Simulation summary

## (101) surface of α-cristobalite SiO2 with 4.9 fluorine atoms per square nanometer, etch step (*O)2SiF2 + CF3(g) → (*O)SiF2(CF3) + *O• (CF3• breaking the Si-O back bond, from the Si side; once the site has reacted with 1 HF), in-plane cell area of 1.63 nm²
HSE06-D3(BJ)//r2SCAN+rVV10 with a ωB97M-V cluster correction results
remark: not checked against measurements
adsorption energy before reaction (negative if bound): -0.16 eV
reaction energy (from the separated reactants to the product): 2.19 eV